4H-SiC (P6₃mc), As_Si-F_C associate, 4H structure, charge state 0, defect point group C1 by PBEsol at r2SCAN's lattice -> shortest F–Si bond length at the defect 1.641 angstrom
hydroxylated hexagonal La2O3(0001), with 10.0 OH per nm², C atom (bonded to N and 2 C) of intact adsorbed aniline, coverage 0.83 per nm² by HSE06 ΔSCF on r2SCAN+rVV10 geometries (remark: its lab check passed, but had no case like this; one of several forms of this termination; the surface is metastable, as it has a lower form; a bond of the surface opens; a little less sure, as it converged slowly) -> C 1s BE (vs. E_vac of the adsorbate-free surface, one-point calibration to experiment) 290.44 eV